HSEsol run on MnSrCs2I4Br2 (I4/mmm) finished: net magnetic moment μ = 0.5 μB per atom
MS0 run on Al6NiRu5 (P4/mmm) (remark: doubtful: it includes the strain energy of another functional's geometry) finished: E_f = -0.8 eV/atom